Simulation summary

With GGA-PBEsol, we obtain for A15 Mo3Pt (Pm-3n) (uniaxial strain ∥ [111]: -0.8%) a computed energy gap of 0.00 eV. In experiments on unstrained Mo3Pt (A15, Pm-3n), the band gap is 0 eV (a metal, no gap).
Calculations on AgF6Na5 (P2/m) (uniaxial strain ∥ [100]: +2.4%) with PBE0 yield a computed energy gap of 5.24 eV.